First-principles data

Crystal	System	Theory	Remark	Result
bare Ru(0001)	band of the antisymmetric W-F stretch of F bonded to Ru and W (the lower in wavenumber of 2 such; one mode per cell) at the reacting site after the step WF6 → WF5* + F*, 1.0 nm² cell	rev-vdW-DF2	such values missed their lab check in r2SCAN+rVV10; the product may have lower forms	harmonic wavenumber 392 cm-1
CdTe (cadmium telluride)	phosphorus–phosphorus complex (P<sub>Te</sub>–P<sub>Te</sub>), charge +2, C1 symmetry, local vibrational mode: the 3rd highest of 7 found about its light atoms, shared by the defect's P and P	PBEsol at r2SCAN's lattice	-	harmonic wavenumber (64-site cell, one k-point) 307 cm-1